WRu5Al4 (P4/mmm), neutral Ru-on-Al antisite (next to 5 Al, 8 Ru and 1 W), 40-atom cell by r²SCAN → maximum atomic displacement in the host lattice 0.106 Å
trigonal ordered PtS₀.₈Se₁.₂ (P-3m1), neutral interstitial Pt, 60-atom cell by r²SCAN+D3(BJ) → maximum atomic displacement in the host lattice 0.265 Å
trigonal NaTi₂Cl₆ (P-31m), neutral O interstitial, 27-atom cell by r²SCAN → maximum atomic displacement in the host lattice 1.706 Å